Calculated properties

* Al5In2 (space group R-3m, No. 166): optB88-vdW theoretical E_gap 0.00 eV
* Fe7Ru (space group P-6m2), Cu substituting for Fe (site 3 of 3), 1 in 21: r2SCAN density of electronic states g(E) within roughly 0.4 eV on either side of the Fermi level 0.898 states/eV per atom, spin polarisation in the vicinity of the Fermi level -48.33 %, total spin moment ms of the cell 59.62 μ_B, maximum atom-resolved spin moment 2.965 μ_B
* AgCa (space group Cmcm, No. 63), (100) surface, 8.2 Å thick film: vdW-DF-C09 density of electronic states g(E) within roughly 0.2 eV on either side of the Fermi level 0.535 states/eV per atom
* Sn2RbAsBr2 (space group P-6m2, No. 187), S replacing Br, 1-in-8 replacement: PBE (remark: doubtful) substitutional energy 1.03 eV
* Nb2TaAsP2 (space group Cm, No. 8), S replacing P (site 3 of 4), 1-in-12 replacement: LDA (remark: doubtful: it includes the strain energy of another functional's geometry) substitutional energy -0.66 eV
* Pd2Si (space group I4/mmm, No. 139), biaxially strained by +1.5% in the (001) plane: LAK density of electronic states g(E) within roughly 0.4 eV on either side of the Fermi level 0.404 states/eV per atom
* GaAlSb2 (space group R3m), (11-20) surface, 4.4 Å film: PBE0@PBE theoretical lowest direct band-gap energy E_dir 2.591 eV
* Be2CaGe2 (space group P4/nmm, No. 129), (100) surface, 7.9 Å thick film: RPBE+D3 work function φ 3.79 eV